DFT results

KYRuH6 [F-43m] was studied in r2SCAN, where its calculated density equals 4.04 g cm⁻³, its formation energy ΔE_cp relative to the most competing phases equals -2 meV per atom and its atomization energy per atom equals 3.30 eV/atom.
Bi2SiO5 [Cmc21] was studied in r2SCAN, where its calculated derivative of the energy gap with respect to ln V equals -1.35 eV, its pressure coefficient of the energy gap (dE_g/dp) equals 18.0 meV per GPa and its calculated derivative of the smallest direct bandgap with respect to ln V equals -1.35 eV.